According to r2SCAN, a germanium substitutional on silicon neighboring a phosphorus substitutional on silicon in α-quartz SiO2 (charge +1, atom: O with 1 P at 1.53 Å and 1 Ge at 1.80 Å, 1.5 Å from the defect) has a ground-state Bader charge of O of -1.46 e and a change in O Bader charge relative to the perfect crystal of 0.17 e. According to r2SCAN, Cu on Al's site in α-Al2O3 (R-3c) (charge -2, atom: O with 3 Al at 1.78 to 1.86 Å, 2.5 Å from the defect) has a ground-state Bader charge of O of -1.66 e and a change in O Bader charge relative to the perfect crystal of 0.02 e. At the r2SCAN level, interstitial Ni in monoclinic HfO2 (P21/c) (charge +2, atom: O with 1 Ni at 1.85 Å and 3 Hf at 2.14 to 2.20 Å, 1.9 Å from the defect) shows a ground-state Bader charge of O of -1.23 e and a change in O Bader charge relative to the perfect crystal of 0.07 e.